Computed values

Zr2Se (C2/m) by DFT-r2SCAN => closest Zr–Se contact distance 2.76 Å
trigonal PaP2O6F2 (P-3m1) by r2SCAN+rVV10 => closest P–O contact distance 1.51 Å, closest P–F contact distance 1.56 Å, closest Pa–O contact distance 2.26 Å
monoclinic Er2Na3SbTe6 (C2/m) by r2SCAN+rVV10 => closest Er–Te contact distance 3.06 Å, closest Sb–Te contact distance 3.06 Å, closest Na–Te contact distance 3.19 Å
cubic BiIrTh (F-43m) by r2SCAN+rVV10 => closest Ir–Bi contact distance 2.94 Å, closest Th–Ir contact distance 2.94 Å